DFT results

At the rev-vdW-DF2 level, adsorbed Pt(CH2CCH2) on Pt(111) shows a shortest Pt-Pt bond length at the adsorbate/surface interface of 2.58 angstrom, a d_min(C–Pt), adsorbate C to surface Pt of 2.02 angstrom, a longest platinum-carbon bond length in the adsorbate of 2.23 angstrom, a longest carbon-hydrogen bond length in the adsorbate of 1.10 angstrom and a d_max(C-C) within the adsorbate of 1.49 angstrom.